Computed values

Pt(111), with a quarter layer of O in fcc hollows (2×2), adsorbed product of the step RuCp2 → C10H9Ru* + H* (RuCp2 dissociates at a C-H bond of a ring), coverage 0.94 per nm² | r²SCAN on r²SCAN+rVV10 geometries (remark: the program warned about the relaxation's electronic state; the product may have lower forms) | work function of the adsorbate-covered surface: 3.59 eV
pristine Al(111), reacted ClF3 (split into Cl (on Al) and 3 × F (on Al)), 0.91 nm⁻² coverage | r²SCAN on r²SCAN+rVV10 geometries (remark: other products may be lower) | work function of the adsorbate-covered surface: 4.85 eV